First-principles data

ordered Ga0.5Al0.5P (P-4m2, tetragonal), neutral aluminum-on-gallium antisite defect (Al_Ga), 32-atom cell by GGA-PBE → mean outward displacement of first-shell atoms from the defect site -0.005 Å, largest displacement of a host atom 0.005 Å
CdZnTe2 (P1), neutral Zn vacancy (site 1 of 2), 32-atom cell by r²SCAN → mean outward displacement of first-shell atoms from the defect site -0.121 Å, largest displacement of a host atom 0.174 Å
ordered Mg0.5Cd0.25Zn0.25O (P4/mmm, tetragonal), neutral oxygen vacancy (V_O) (next to 2 Cd and 4 Mg), 32-atom cell by r²SCAN → mean outward displacement of first-shell atoms from the defect site -0.085 Å, largest displacement of a host atom 0.650 Å
ThSi2 (I41/amd), neutral Th vacancy, 30-atom cell by r²SCAN → mean outward displacement of first-shell atoms from the defect site -0.026 Å, largest displacement of a host atom 0.036 Å
Mg5ZnO6 (C2/m, monoclinic), neutral zinc-on-magnesium antisite defect (Zn_Mg) (site 1 of 3), 24-atom cell by GGA-PBE → mean outward displacement of first-shell atoms from the defect site 0.029 Å, largest displacement of a host atom 0.030 Å
stannite Cu2HgSnSe4 (I-42m, tetragonal), neutral copper vacancy (V_Cu), 32-atom cell by r²SCAN → mean outward displacement of first-shell atoms from the defect site -0.069 Å, largest displacement of a host atom 0.134 Å
WZrSeTe3 (P3m1, trigonal), neutral tungsten vacancy (V_W), 24-atom cell by rev-vdW-DF2 → mean outward displacement of first-shell atoms from the defect site -0.027 Å, largest displacement of a host atom 0.114 Å
ordered Si0.5Ge0.5 (P1, triclinic), neutral germanium vacancy (V_Ge) (next to 1 Ge and 3 Si), 36-atom cell by GGA-PBEsol → mean outward displacement of first-shell atoms from the defect site -0.262 Å, largest displacement of a host atom 0.323 Å